Calculated properties

1. Hf$_{3}$Ti$_{2}$S$_{10}$, 2D form: HSE06 ionization potential (IP) 6.76 eV
2. Hf$_{3}$S$_{3}$Se$_{2}$Te, neutral Te on the S site in a sheet, periodic cell with 36 atoms: PBEsol ionization potential (IP) 5.24 eV
3. Sb$_{6}$S$_{2}$Se$_{2}$Te$_{5}$ (C2/m, No. 12), 2D form, 2 ML: GAM ionization potential (IP) 4.85 eV
4. CsRbHOCl (Cm, No. 8), (010) surface, film thickness 6.5 Å: PBEsol ionization potential (IP) 4.40 eV
5. HgF$_{2}$ (Fm$\bar{3}$m, No. 225), (110) surface, film thickness 21.5 Å: PBEsol ionization potential (IP) 7.37 eV
6. K2Pb2AsSb (P3m1), (11-20) surface, 8.8 Å film: r2SCAN ionization potential (IP) 2.75 eV
7. TeO3 (R-3c), (10-10) surface, 4.3 Å film: HISS (remark: doubtful: the cells may differ in a second way, such as a distortion that only some of them made, so their differences needn't come from the stated change) ionization potential (IP) 11.08 eV
8. Ba$_{2}$FeBiO$_{6}$ (Fm$\bar{3}$m, No. 225), (110) surface, film thickness 5.8 Å: r²SCAN+rVV10 (remark: not the ground state) ionization potential (IP) 5.51 eV